First-principles data

surface reaction HCOOH* → HCO* + OH* on the (0001) facet of Ru precovered with 1.3 1,3-CHD nm⁻², 1.59 nm² cell, chd: 1,3-cyclohexadiene; r2SCAN+rVV10//rev-vdW-DF2 (remark: the same calculation in rev-vdW-DF2 missed its lab check on clean surfaces' barriers; an adsorbed state may be short-lived; the search may have missed a lower arrangement of the layer); ETS − E(separately adsorbed products) 0.86 eV
the reaction Mo(N(CH3)2)4* → Mo(N(CH3)2)3* + N(CH3)2* on Mo(321) precovered with 7.2 C per nm², 1.67 nm² cell; RPBE//rev-vdW-DF2 (remark: the surface itself rearranges; the top lies below the separated reactants or products); ETS − E(separately adsorbed products) 2.85 eV; ETS − E(gas-phase reactant) -1.53 eV